Computed values

According to r2SCAN+SOC, Ca2Ta2O7 [Fd-3m] (-4.5% uniaxial strain along [111], other dimensions held) has an energy relative to the unstrained structure of 27.63 meV per atom and a uniaxial stress (tension positive) of -15.61 GPa.
At the DFT (PBEsol) level, B3NP2 [Imm2] ([001] axis strained by +3.6%, remaining dimensions unchanged) shows an energy relative to the unstrained structure of 15.74 meV per atom and a uniaxial stress (tension positive) of 14.65 GPa.
At the r2SCAN meta-GGA level, Cu2HgS4Si [Pc] (shear strain of +1.5% between the [001] and [010] directions) shows an energy relative to the unstrained structure of 0.370 meV per atom and a shear stress τ of 0.411 GPa.
At the DFT-LDA level, Mg5SSeTe3 [R3m] (uniaxially strained by +1.6% along [0001]) shows an energy relative to the unstrained structure of 1.445 meV per atom and a uniaxial stress (tension positive) of 1.023 GPa.
According to DFT (PBEsol), zinc-blende cadmium telluride ([110] axis strained by +4.5%, remaining dimensions unchanged) has an energy relative to the unstrained structure of 13.09 meV per atom and a uniaxial stress (tension positive) of 2.645 GPa.
At the HSE06 hybrid DFT level, In2Te [C2/m] (under biaxial strain of -1.5% in the (001) plane) (remark: doubtful) shows an energy relative to the unstrained structure of 4.258 meV per atom and an average in-plane normal stress (+ tensile, − compressive) of -1.443 GPa.
At the r2SCAN meta-GGA level, Ca3GeO8Sr3 [C2/m] (+3% biaxial (001) strain at constant perpendicular cell length) shows an energy relative to the unstrained structure of 20.70 meV per atom and an average in-plane normal stress (+ tensile, − compressive) of 6.610 GPa.
According to DFT (PBEsol), K2Na2OSe [P4mm] (under biaxial strain of +0.8% in the (100) plane) has an energy relative to the unstrained structure of 0.541 meV per atom and an average in-plane normal stress (+ tensile, − compressive) of 0.480 GPa.
According to PET-OMat-S (machine-learned potential), rhombohedral LaAlO3 [R-3c] (+2.4% uniaxial strain along [1-100], other dimensions held) has an energy relative to the unstrained structure of 6.410 meV per atom and a uniaxial stress (tension positive) of 7.665 GPa.
At the rVV10 level, Bi2GeTe4 [R-3m] (uniaxially strained by -1.5% along [1-100]) shows an energy relative to the unstrained structure of 1.228 meV per atom and a uniaxial stress (tension positive) of -0.767 GPa.
At the PET-MAD-S 1.6 (machine-learned potential) level, CN3Zr4 [R-3m] (shear strain of +4.5% between the [0001] and [1-100] directions) shows an energy relative to the unstrained structure of 12.96 meV per atom and a shear stress τ of 7.382 GPa.
At the optB86b-vdW level, zinc-blende gallium antimonide [F-43m] (under biaxial strain of -2% in the (001) plane) shows an energy relative to the unstrained structure of 5.974 meV per atom and an average in-plane normal stress (+ tensile, − compressive) of -1.700 GPa.
According to SevenNet-l3i5 (machine-learned potential), η-AuSn4 [Ccce] (under biaxial strain of -0.8% in the (010) plane) has an energy relative to the unstrained structure of 0.293 meV per atom and an average in-plane normal stress (+ tensile, − compressive) of -0.223 GPa.
According to DFT (PBEsol), magnesium cyanamide [R-3m] (+2% biaxial (11-20) strain at constant perpendicular cell length) has an energy relative to the unstrained structure of 7.880 meV per atom and an average in-plane normal stress (+ tensile, − compressive) of 5.898 GPa.
At the DFT (PBEsol) level, KS2Y [R-3m] (under biaxial strain of +1% in the (11-20) plane) shows an energy relative to the unstrained structure of 1.507 meV per atom and an average in-plane normal stress (+ tensile, − compressive) of 0.950 GPa.
At the PET-OMat-S (machine-learned potential) level, CNVW [P3m1] (uniaxially strained by +1.6% along [11-20]) shows an energy relative to the unstrained structure of 4.363 meV per atom and a uniaxial stress (tension positive) of 9.038 GPa.